CuInSSe (Pmm2), uniaxial strain ∥ [100]: -2.25% by MACE-MPA-0 (machine-learned potential) -> lowest q = 0 optical phonon frequency ν_opt (minus sign if imaginary) 55.15 cm^-1
LaBiFe2O6 (R3) by PBE -> lattice parameter a 5.618 Å, c 13.79 Å, ρ 7.344 g/cm³, average nearest-neighbour interatomic distance 2.047 Å, minimum distance from O to its nearest neighbors 1.940 Å, first-shell O bond distance (max.) 2.154 Å
AgMnCrF6 (P321) by PBE+U -> V/N 13.7 Å³ per atom
YAl2N3 (P-3m1), constrained to the InAl2N3 lattice by HSE06 (remark: doubtful: the step to a band edge, which was taken from another method's bands, may not hold here) -> calculated Eg^dir 1.305 eV